When Mg2PdAg [P4/mmm] is calculated with r2SCAN, the vF (rms) is 11.35 10⁵ m/s, the ωp,a is 8.00 eV, the plasma frequency for light polarized along b is 8.00 eV and the plasma energy along the c direction is 8.03 eV.

When MgNiAl3 [P4/mmm] is calculated with r2SCAN, the vF (rms) is 8.52 10⁵ m/s, the ωp,a is 7.90 eV, the plasma frequency for light polarized along b is 7.90 eV and the plasma energy along the c direction is 3.99 eV.

We ran r2SCAN on AuCd-type MoPt and found that its vF (rms) is 4.77 10⁵ m/s, its ωp,a is 5.31 eV, its plasma frequency for light polarized along b is 6.31 eV and its plasma energy along the c direction is 3.56 eV.

We ran r2SCAN on Sr2In3 [Fdd2] and found that its vF (rms) is 4.50 10⁵ m/s, its ωp,a is 3.21 eV, its plasma frequency for light polarized along b is 2.31 eV and its plasma energy along the c direction is 2.52 eV.

When Ta3SiN4 [Pm-3m] is calculated with r2SCAN, the vF (rms) is 9.60 10⁵ m/s, the ωp,a is 8.95 eV, the plasma frequency for light polarized along b is 8.95 eV and the plasma energy along the c direction is 8.95 eV.

We ran r2SCAN on AcAl3 [P63/mmc] and found that its vF (rms) is 5.58 10⁵ m/s.

We ran r2SCAN on Sb2AsTe [R-3m] and found that its vF (rms) is 12.20 10⁵ m/s, its ωp,a is 9.35 eV, its plasma frequency for light polarized along b is 9.35 eV and its plasma energy along the c direction is 9.31 eV.

When Sc2SbS [R-3m] is calculated with r2SCAN, the vF (rms) is 5.08 10⁵ m/s, the ωp,a is 4.23 eV, the plasma frequency for light polarized along b is 4.23 eV and the plasma energy along the c direction is 3.04 eV.